Simulation summary

PBE+D3(BJ) gives Hf<sub>3</sub>ZrS<sub>8</sub> (hafnium zirconium sulfide) (space group C2/m) (-1.5% biaxial strain in the (100) plane) a hole effective mass (harmonic mean over directions) of 0.615 mₑ, a strain energy of 5.488 meV per atom and a mean in-plane stress (negative in compression) of -2.678 GPa.

LDA predicts that Cd<sub>2</sub>Zn<sub>2</sub>S<sub>3</sub>Se (space group P3m1) has a hole effective mass (harmonic mean over directions) of 0.283 mₑ.

rev-vdW-DF2 predicts that InAl<sub>3</sub>B<sub>2</sub>N<sub>6</sub> (space group Cm) (remark: doubtful) has a hole effective mass (harmonic mean over directions) of 1.217 mₑ.

PBE+D3(BJ) gives InGa3Se4 (space group Cm) (+2.25% uniaxial strain along [100], other dimensions held) a hole effective mass (harmonic mean over directions) of 0.216 mₑ, a strain energy of 1.058 meV per atom and a uniaxial normal stress (compression negative) of 0.650 GPa.

rSCAN predicts that SrC<sub>2</sub>-II (-3% uniaxial strain along [001], other dimensions held) (remark: doubtful) has a hole effective mass (harmonic mean over directions) of 3.036 mₑ.

GGA-PBE predicts that Sc<sub>2</sub>SnHfO<sub>6</sub> (scandium tin hafnium oxide) (space group R-3) (at 3 GPa) has a hole effective mass (harmonic mean over directions) of 1.700 mₑ.

LDA predicts that LaYO<sub>3</sub> (lanthanum yttrium oxide) (space group P3m1) (+1.5% uniaxial strain along [0001]) (remark: doubtful) has a hole effective mass (harmonic mean over directions) of 1.049 mₑ.

GFN1-xTB (tight binding) predicts that W<sub>2</sub>Mo<sub>2</sub>SSe<sub>7</sub> (space group P3m1) has a hole effective mass (harmonic mean over directions) of 0.899 mₑ.

r²SCAN gives ScInAl<sub>2</sub>O<sub>6</sub> (scandium indium aluminum oxide) (space group P-3m1) a hole effective mass (harmonic mean over directions) of 1.596 mₑ.

GGA-PBEsol predicts that HfZrC<sub>2</sub>O<sub>8</sub> (space group I-4m2) (at 1.5 GPa) has a hole effective mass (harmonic mean over directions) of 2.131 mₑ.

GGA-PBEsol predicts that Ga2AlSb3 (space group I-4m2) has a hole effective mass (harmonic mean over directions) of 0.073 mₑ, a G<sub>Hill</sub> of 30.78 GPa, a Young's modulus (Voigt–Reuss–Hill average) of 77.31 GPa, an elastic stiffness c11 of 99.61 GPa and an elastic stiffness c12 of 20.89 GPa.

PBE+D3(BJ) predicts that InGaSSe (space group P-6m2) has a hole effective mass (harmonic mean over directions) of 0.222 mₑ.

RPBE predicts that Ge<sub>2</sub>HfTiO<sub>6</sub> (space group Pmm2) (remark: doubtful) has a hole effective mass (harmonic mean over directions) of 0.690 mₑ.

GGA-PBE gives ScGaAlN<sub>3</sub> (scandium gallium aluminum nitride) (space group Imm2) a hole effective mass (harmonic mean over directions) of 0.488 mₑ.

AM05 gives Sn<sub>2</sub>Ge<sub>3</sub>SiN<sub>8</sub> (space group C2/m) a hole effective mass (harmonic mean over directions) of 0.709 mₑ.

PBEsol+D3(BJ) gives Ga<sub>2</sub>TeSe (space group P-6m2) (remark: doubtful: the gap is so narrow that the bands may be inverted) a hole effective mass (harmonic mean over directions) of 0.078 mₑ.

r2SCAN+D3(BJ) predicts that InGa<sub>3</sub>S<sub>4</sub> (indium gallium sulfide) (space group P3m1) has a hole effective mass (harmonic mean over directions) of 0.462 mₑ.

GGA-PBEsol gives tetragonal PbTiO3 (space group P4mm) (+1.5% biaxial strain in the (001) plane, other dimensions held) a hole effective mass (harmonic mean over directions) of 0.508 mₑ, a strain energy of 5.364 meV per atom and a mean in-plane stress (negative in compression) of 4.798 GPa.

GGA-PBE gives Sr<sub>2</sub>HfSnO<sub>6</sub> (strontium hafnium tin oxide) (space group P4/mbm) (remark: doubtful) a hole effective mass (harmonic mean over directions) of 2.340 mₑ.

GGA-PBEsol predicts that wurtzite LiI (-1.5% biaxial strain in the (0001) plane) has a hole effective mass (harmonic mean over directions) of 0.906 mₑ, a strain energy of 1.059 meV per atom and a mean in-plane stress (negative in compression) of -0.362 GPa.

GGA-PBEsol gives Al4PAs3 (space group Pmm2) (+2.25% biaxial strain in the (001) plane, other dimensions held) a hole effective mass (harmonic mean over directions) of 0.236 mₑ, a strain energy of 11.32 meV per atom and a mean in-plane stress (negative in compression) of 3.486 GPa.

GGA-PBE predicts that InGa<sub>4</sub>P<sub>5</sub> (indium gallium phosphide) (space group R3m) (at 1.5 GPa) has a hole effective mass (harmonic mean over directions) of 0.236 mₑ.

GGA-PBE predicts that GaAl<sub>7</sub>N<sub>8</sub> (gallium aluminum nitride) (space group P3m1) (-0.75% biaxial strain in the (0001) plane) has a hole effective mass (harmonic mean over directions) of 0.771 mₑ, a strain energy of 1.774 meV per atom and a mean in-plane stress (negative in compression) of -3.430 GPa.

r²SCAN predicts that Sn2GeSiO8 (space group Cmm2) has a hole effective mass (harmonic mean over directions) of 1.519 mₑ, a G<sub>Hill</sub> of 129.4 GPa, a Young's modulus (Voigt–Reuss–Hill average) of 327.9 GPa, a Poisson's ratio from the Hill-averaged bulk and shear moduli of 0.267 and a longitudinal acoustic velocity (polycrystalline average) of 8.036 km/s.